monoclinic HfO2, complex formed by tin replacing hafnium and carbon replacing oxygen, 3-coordinate O site, mean O–Hf bond length 2.08 Å, spin-only moments 2 μB (charge 0) and 1 μB (charge -1), charge -1 in a higher-lying local minimum
functional: HSE
remark: one charge is never the lowest (negative U); the spin is unsure; the host also self-traps holes; such barriers missed their lab check, and real ones can be far lower
ΔE_b for hole capture, q = -1 (classical, from potential energy curves along the configuration coordinate): 1.31 eV
hole capture barrier from Marcus theory (initial charge state -1): 1.06 eV